## β-AlInxGa1−xO3 (x = 0.25)/β-Al1.5In0.25Ga0.25O3 interface on a (001) β-Al1.25Ga0.75O3 substrate
a dielectric-dependent hybrid+SOC results
conduction band discontinuity ΔE_c (positive if higher in β-Al1.5In0.25Ga0.25O3): 0.398 eV
computed band gap E_g of β-AlIn0.25Ga0.75O3: 5.86 eV
computed band gap E_g of β-Al1.5In0.25Ga0.25O3: 6.40 eV

## ZnTe/Hg0.0625Zn0.875Cd0.0625Te interface on a (001) ZnTe substrate
HSE06+SOC results
conduction band discontinuity ΔE_c (positive if higher in Hg0.0625Zn0.875Cd0.0625Te): -0.204 eV
valence band discontinuity ΔE_v (positive if higher in ZnTe): -0.0769 eV
computed band gap E_g of ZnTe: 1.99 eV
computed band gap E_g of Hg0.0625Zn0.875Cd0.0625Te: 1.71 eV

## Zn0.4375Cd0.5625Se/Zn0.0625Mg0.9375S0.75Se0.25 on InP(001)
HSE06+SOC results
conduction band discontinuity ΔE_c (positive if higher in Zn0.0625Mg0.9375S0.75Se0.25): 1.09 eV
valence band discontinuity ΔE_v (positive if higher in Zn0.4375Cd0.5625Se): 1.01 eV
computed band gap E_g of Zn0.4375Cd0.5625Se: 1.68 eV
computed band gap E_g of Zn0.0625Mg0.9375S0.75Se0.25: 3.79 eV

## LaAlO3/LaAlxSc1−xO3 (x = 0.75) interface on a (001) BiAl0.75Sc0.25O3 substrate
a dielectric-dependent hybrid+SOC results
remark: this method failed a lab check: barrier for electrons
conduction band discontinuity ΔE_c (positive if higher in LaAl0.75Sc0.25O3): 0.269 eV

## GaAs/AlP1−xSbx (x = 0.375) interface on a (110) GaAs substrate
HSE06+SOC results
conduction band discontinuity ΔE_c (positive if higher in AlP0.625Sb0.375): -0.148 eV
valence band discontinuity ΔE_v (positive if higher in GaAs): 0.0983 eV
computed band gap E_g of GaAs: 1.30 eV
computed band gap E_g of AlP0.625Sb0.375: 1.25 eV

## Zn0.6875Cd0.3125Se/Zn0.8125Cd0.1875S0.1875Se0.8125 on Zn0.75Cd0.25Se(001)
HSE06+SOC results
conduction band discontinuity ΔE_c (positive if higher in Zn0.8125Cd0.1875S0.1875Se0.8125): 0.126 eV
valence band discontinuity ΔE_v (positive if higher in Zn0.6875Cd0.3125Se): 0.0684 eV
computed band gap E_g of Zn0.6875Cd0.3125Se: 1.91 eV
computed band gap E_g of Zn0.8125Cd0.1875S0.1875Se0.8125: 2.10 eV

## Si/Si1−xGex (x = 0.25) interface on a (001) Si substrate
HSE06+SOC results
conduction band discontinuity ΔE_c (positive if higher in Si0.75Ge0.25): 0.0768 eV
valence band discontinuity ΔE_v (positive if higher in Si): -0.263 eV
computed band gap E_g of Si: 1.12 eV
computed band gap E_g of Si0.75Ge0.25: 0.936 eV
observed: the interface of Si with Si0.75Ge0.25: conduction band offset 20 meV (Si0.75Ge0.25's edge is the higher, film, SiGe compressively strained on unstrained Si, type II, heavily doped, uncertainty at least 60 meV, X-ray photoelectron spectroscopy); the interface of Si0.75Ge0.25 with Si: valence band offset 0.13 eV (Si0.75Ge0.25's edge is the higher)

## Na0.5Ag0.5TaO3/KTaO3 on BaTiO3(001)
a dielectric-dependent hybrid+SOC results
remark: this method failed a lab check: barrier for electrons
conduction band discontinuity ΔE_c (positive if higher in KTaO3): -0.266 eV